Task: estimate the PBEsol in Quantum ESPRESSO on r2SCAN+rVV10 geometries result for a shorted SrMoO3(001)/BaTiO3(001)/SrMoO3(001) MFM stack (tetragonal P4mm ferroelectric, SrO electrode termination) (film: 17 cation layers, termination: TiO2, electrodes: SrMoO3 (cubic perovskite) strained to the film, model: abrupt single-domain) (remark: not checked against measurements; carriers spilled into the film in r2SCAN+rVV10, so barriers and fields reflect a pinned band edge, not the interface).
Answer: electric field in the film perpendicular to the interfaces (positive in the polarisation direction) -1.3 MV/cm

Q: What does r2SCAN+rVV10 give for the reaction Si-O + H2S → Si-SH + H-O of one molecule with one Si-O bond in amorphous HfSiO4 (at one 1.65 Å bond picked as typical, with the attacked Si bonded to 4 O, and the leaving O to 1 Si and 2 Hf at angles of 95° and 127° to the bond) (remark: this method missed its lab check on reaction energies; a learned potential made the glass; other bonds change too; the search is unsure in glasses with a metal; the molecule splits at another bond first)?
A: The energy change on reaction, starting from the free gas and the gas-free glass (negative when favoured) is 1.75 eV.

Q: What does HSE06 give for a substitutional titanium impurity at the gallium site in cubic ordered Ga0.75Al0.25P [P-43m, cubic] (ordered alloy) (remark: this method missed its lab check on levels)?
A: The E_ZPL (electron capture, initial charge +1) is 1.63 eV, the lattice relaxation energy for electron capture by the +1 charge state is 0.17 eV, the mean energy of the phonons coupled to electron capture by a center of charge +1 is 42 meV, the lower-bound Huang-Rhys factor for capture of an electron by the defect with charge +1 is 4.1, the classical energy barrier to non-radiative electron capture by the defect in charge state +1 is 3.12 eV and the vertical emission energy for radiative electron capture by the +1 state is 1.46 eV.

Q: What does HSE06 give for chlorine substituting for oxygen in amorphous gallium zinc oxide with Ga:Zn = 2:1 (mean over sites, E_F = E_c, versus ½Cl2 and ½O2) (remark: a learned potential made the glass; not checked against measurements; some of its traps are shallow in r2SCAN, and may ionise in a larger cell)?
A: The E_form, charge state -1 is 2.90 eV.

Q: What does LDA give for a bilayer of H-WSeTe (Se-W-Te from the bottom) in AbA BcB stacking (registry given bottom first, anions in caps) (remark: not checked against measurements)?
A: The energy of the valence band top measured from the vacuum level above is -4.414 eV and the CBM energy referenced to the top-surface vacuum level is -3.434 eV.

Q: What does TASK give for Si substituting for C close to the interface between SiO2 and 4H-SiC(11-20) (site coordinated to 4 Si in the 4H-SiC layer, at a distance of 6.8 Å from interface 1) (remark: one site in one model; the same calculation in HSE06 missed its lab check)?
A: The effective correlation energy U for defect charge q = +1 is 0.42 eV.

Task: estimate the ωB97M-V/C-PCM//B3LYP-D4 result for the aqueous cleavage of the Si-H bond of Si(SiH3)(OH)2-H (a cluster model of silicon) by acid hydrolysis with H3O⁺ (3 further explicit waters, etchant at 1 mol/L, direct path with no adduct) (remark: this method missed its lab check; probably too high, as the hydronium must stay beside the bond).
Answer: G(reactant complex) − G(separated reactants) at 25 °C 33.1 kJ mol⁻¹, ΔG‡ vs. separated reactants (Si–O formation, Si–H cleavage, 2 H transfers, 25 °C) 118.3 kJ mol⁻¹ and relative Gibbs energy of the post-reaction complex (25 °C, separated reactants as zero) -44.2 kJ mol⁻¹

Task: estimate the r2SCAN+rVV10 result for the reaction O-H* + TiCp(NMe2)3 → O-Ti(C5H5)(NMe2)2* + HNMe2 (first ligand exchange) on α-cristobalite SiO2(101) with 4.9 single silanols per nm² (1.63 nm² cell).
Answer: zero-point energy correction to the adsorption energy before reaction 0.00 eV and zero-point vibrational energy (ZPVE) correction to the energy of reaction, from separated reactants to separated products 0.01 eV

Task: estimate the r2SCAN result for a substitutional zinc impurity at the nitrogen site in tetragonal dititanium nitride [P42/mnm, tetragonal].
Answer: Zn magnetic moment 0 μB, relaxation volume 18.5 Å³ and shortest zinc-titanium distance 2.29 Å

Task: estimate the harmonic transition-state theory on r2SCAN+rVV10//rev-vdW-DF2 result for the reaction W(C6H6)* → W* + C6H6* on W(110) (remark: the same calculation in rev-vdW-DF2 missed its lab check on barriers; an adsorbate's ring lies on the surface, and has nearly left its metal).
Answer: log10 of the forward rate constant in s⁻¹ at 200 °C 6.9, log10 of the forward rate constant in s⁻¹ at 300 °C 8.0 and log10 of the forward rate constant in s⁻¹ at 400 °C 8.8

Task: estimate the LDA result for the polar Pca2₁ phase of Hf0.5Zr0.5O2 with 3.12 cat.% Be and compensating vacancies on 1.56% of O sites (ε = 0% (biaxial), (001) film, Zr16Hf15BeO63 SQS supercell, uniform P reversal along the tetragonal-mediated path) (remark: the same calculation in r2SCAN+rVV10 missed its lab check; the tetragonal structure is distorted; real films switch at far lower fields).
Answer: forward intrinsic coercive field (maximum-slope estimate from the switching path) 11.2 MV/cm and intrinsic coercive field for backward switching, from the steepest slope of the energy path 8.9 MV/cm

Task: estimate the r2SCAN result for vacancy-mediated migration of iridium in cubic rhodium aluminide [Pm-3m, cubic] (Ir_Al + V_Al start, lowest-energy pair with Ir on the Rh site, rich limits from the elemental phases or spontaneous vacancy formation, competing phases ignored) (remark: this method missed its lab check; an upper bound; diffusion in real samples may be far faster).
Answer: Q with thermal equilibrium vacancies (Rh-rich limit) 2.07 eV and Q with thermal equilibrium vacancies (Al-rich limit) 3.86 eV

Q: What does r2SCAN give for polar orthorhombic (Pca21) HfO2 with Al on 12.5% of the cation sites and Mo on 6.25% of the cation sites (stress-free, Hf26Al4Mo2O64 SQS supercell, one configuration) (remark: not checked against measurements; uncertain, as one strain is very soft)?
A: The Hill-averaged bulk modulus is 138 GPa and the shear modulus (Voigt–Reuss–Hill average) is 72 GPa.

Task: estimate the PBE0-D3(BJ)/SMD//B3LYP-D4 result for the aqueous cleavage of the Si-N bond of Si(NHSiH3)(NH2)2-NH2 (a cluster model of silicon nitride) by two HF (3 further explicit waters, etchant at 1 mol/L, its parts already together, associative path) (remark: this method missed its lab check).
Answer: relative Gibbs energy of the post-reaction complex (25 °C, separated reactants as zero) -123.0 kJ mol⁻¹

Task: estimate the B2GP-PLYP-D3(BJ)//ωB97X-D3(BJ) result for the gas-phase dissociative ionization e⁻ + SbCl2(OtBu) → SbCl(OtBu) + Cl⁺ + 2 e⁻ (remark: not checked against measurements).
Answer: E_th (thermochemical, 0 K) 16.36 eV

Q: What does PBE0-D3(BJ)//ωB97X-D3(BJ) give for the reactant complex of the gas-phase ligand exchange MoHCp(CO)3 + AlCl3 → MoHCl(CO)3 + AlCpCl2 (singlet) (remark: not checked against measurements)?
A: The ΔH(298 K) relative to separated reactants is -71.2 kJ mol⁻¹.